1. cubic CdGa$_{4}$O$_{8}$Zn (space group F$\bar{4}$3m): PBEsol transverse speed of sound in a polycrystal 3.195 km/s, elastic Debye temperature 480.5 K
2. orthorhombic K$_{2}$Te$_{3}$ (potassium tritelluride) (space group Pnma), (001) biaxial strain, ε = +1.5%: PBEsol (remark: doubtful: the k-points may have missed a band edge, or a crossing of bands) calculated smallest direct gap 0.798 eV
3. SiO2 (space group P6222), -2% biaxial strain in the (10-10) plane: SCAN calculated band gap 6.23 eV; vs experiment: unstrained SiO2 (quartz, P3121): band gap = 9.0 eV (approximate)
4. rhombohedral BiMnNi$_{2}$O$_{6}$ (space group R3): r2SCAN magnetic moment 0.20 μB per atom